Computed values

Task: estimate the optB88-vdW//rev-vdW-DF2 result for CCHCHCHCHO* + O* → CCHCHCHCO* + OH* on Rh(211) (remark: the same calculation in rev-vdW-DF2 missed its lab check).
Answer: activation energy relative to the separately adsorbed reactants 1.54 eV

Q: What does r2SCAN+rVV10//rev-vdW-DF2 give for the reaction CHCHC(O)CHC* + O* → CCHC(O)CHC* + OH* on Ru(0001) (remark: the same calculation in rev-vdW-DF2 missed its lab check)?
A: The activation energy relative to the separately adsorbed reactants is 1.62 eV.

Task: estimate the r2SCAN+rVV10//rev-vdW-DF2 result for the reaction MoO2(acac)2* + O* → MoO2(CH3C(O)CC(CH3)O)(acac)* + OH* on Mo(110) (acac: acetylacetonate) (remark: the same calculation in rev-vdW-DF2 missed its lab check).
Answer: activation energy relative to the separately adsorbed reactants 1.21 eV